Computed values

ωB97M-V//ωB97X-D3(BJ) run on gas-phase dissociation Cu(OH)(iPr-amd)⁻ (rearranged) → Cu(OH)⁻ + iPr-amd, iPr-amd: N,N'-diisopropylacetamidinato (remark: not checked against measurements; the double hybrid and the other functionals disagree) finished: dissociation energy at 0 K = 4.15 eV
ωB97M-V//ωB97X-D3(BJ) run on gas-phase dissociation Pt(OH)(Me-amd)⁻ (rearranged) → Pt(OH)⁻ + Me-amd, Me-amd: N,N'-dimethylacetamidinato (remark: not checked against measurements) finished: dissociation energy at 0 K = 3.81 eV
ωB97M-V//ωB97X-D3(BJ) run on the gas-phase dissociation LaCl2(OtBu)⁺ → LaCl2⁺ + OtBu (remark: not checked against measurements) finished: dissociation energy at 0 K = 1.99 eV
ωB97M-V//ωB97X-D3(BJ) run on fragmentation of gaseous AsH2(NiPr2)⁺ to AsH(NiPr2)⁺ and a neutral H atom (remark: not checked against measurements; the ion is at best metastable) finished: dissociation energy at 0 K = 1.87 eV
ωB97M-V//ωB97X-D3(BJ) run on gas-phase dissociation BH(iPr)2⁺ → BH(iPr) + iPr⁺ (remark: not checked against measurements) finished: dissociation energy at 0 K = 2.39 eV
ωB97M-V//ωB97X-D3(BJ) run on gas-phase dissociation Ni(vtms)(CO)3⁺ → Ni(vtms)(CO)2⁺ + CO, vtms: vinyltrimethylsilane (remark: not checked against measurements; far from the other functionals; the double hybrid and the other functionals disagree) finished: dissociation energy at 0 K = 0.63 eV
ωB97M-V//ωB97X-D3(BJ) run on gas-phase dissociation Cu(nacnac)(OH2)⁺ → Cu(nacnac) + H2O⁺, nacnac: N,N'-dimethyl-2,4-pentanediiminato (remark: not checked against measurements; a structure keeps a stray imaginary mode) finished: dissociation energy at 0 K = 6.74 eV
ωB97M-V//ωB97X-D3(BJ) run on gas-phase dissociation ScH(NEtMe)2⁺ (rearranged) → Sc(NEtMe)2 + H⁺ (remark: not checked against measurements) finished: dissociation energy at 0 K = 9.57 eV
ωB97M-V//ωB97X-D3(BJ) run on gas-phase dissociation ScH(tBu)2⁺ → ScH(tBu) + tBu⁺ (remark: not checked against measurements) finished: dissociation energy at 0 K = 2.49 eV
ωB97M-V//ωB97X-D3(BJ) run on gas-phase dissociation MnCp(CO)2(PH3)⁻ (in loosely held pieces) → MnCp(CO)2⁻ + PH3 (remark: not checked against measurements; the double hybrid and the other functionals disagree) finished: dissociation energy at 0 K = 0.18 eV
ωB97M-V//ωB97X-D3(BJ) run on gas-phase dissociation Ge(OH)(iPr-amd)⁺ → Ge(OH) + iPr-amd⁺ (rearranged), iPr-amd: N,N'-diisopropylacetamidinato (remark: not checked against measurements) finished: dissociation energy at 0 K = 1.88 eV
ωB97M-V//ωB97X-D3(BJ) run on gas-phase dissociation Pt(vtms)(CO)2⁺ → Pt(CO)2⁺ + SiMe3(vinyl), vtms: vinyltrimethylsilane (remark: not checked against measurements; far from the other functionals) finished: dissociation energy at 0 K = 2.02 eV
ωB97M-V//ωB97X-D3(BJ) run on the gas-phase dissociation Co(CO)(NO)(thf)⁺ → Co(NO)(thf) + CO⁺, thf: tetrahydrofuran (remark: not checked against measurements; spin-contaminated) finished: dissociation energy at 0 K = 9.14 eV
ωB97M-V//ωB97X-D3(BJ) run on gas-phase dissociation P(NMe2)2⁺ → P(NMe2) + NMe2⁺ (rearranged) (remark: not checked against measurements) finished: dissociation energy at 0 K = 3.05 eV
ωB97M-V//ωB97X-D3(BJ) run on the gas-phase dissociation LaCp2(SiH3)⁺ (rearranged) → LaCp(SiH3) + Cp⁺ (remark: not checked against measurements) finished: dissociation energy at 0 K = 6.10 eV
ωB97M-V//ωB97X-D3(BJ) run on gas-phase dissociation InCl2(hfac)⁻ → InCl2 + hfac⁻, hfac: hexafluoroacetylacetonato (remark: not checked against measurements) finished: dissociation energy at 0 K = 2.39 eV
ωB97M-V//ωB97X-D3(BJ) run on Co(CF3)(CO)3⁺ → CO⁺ + Co(CF3)(CO)2 (gas phase) (remark: not checked against measurements; a ground state's spin is unsure) finished: dissociation energy at 0 K = 7.40 eV
ωB97M-V//ωB97X-D3(BJ) run on the gas-phase dissociation WF6(thf)⁻ (in loosely held pieces) → WF5(thf)⁻ + F, thf: tetrahydrofuran (remark: not checked against measurements) finished: dissociation energy at 0 K = 5.25 eV
ωB97M-V//ωB97X-D3(BJ) run on gas-phase dissociation Ni(dmae)2⁺ → Ni(dmae)⁺ + dmae, dmae: 2-dimethylaminoethoxo (remark: not checked against measurements) finished: dissociation energy at 0 K = 4.48 eV
ωB97M-V//ωB97X-D3(BJ) run on gas-phase dissociation AlCl(NMe2)2⁺ → AlCl(NMe2) + NMe2⁺ (rearranged) (remark: not checked against measurements) finished: dissociation energy at 0 K = 1.81 eV
ωB97M-V//ωB97X-D3(BJ) run on NiPr2 loss from the weakly bound gas-phase complex TeH(NiPr2)⁻ to give TeH⁻ (remark: not checked against measurements) finished: dissociation energy at 0 K = 0.41 eV
ωB97M-V//ωB97X-D3(BJ) run on gas-phase dissociation BMe2(OPh)⁺ → BMe2⁺ + OPh (remark: not checked against measurements) finished: dissociation energy at 0 K = 2.69 eV
ωB97M-V//ωB97X-D3(BJ) run on gas-phase dissociation AlMe2(hmds)⁺ → AlMe2 + hmds⁺ (rearranged), hmds: bis(trimethylsilyl)amido (remark: not checked against measurements) finished: dissociation energy at 0 K = 2.61 eV
ωB97M-V//ωB97X-D3(BJ) run on gas-phase dissociation B(iPr)3⁺ → B(iPr)2⁺ + iPr (remark: not checked against measurements) finished: dissociation energy at 0 K = 1.11 eV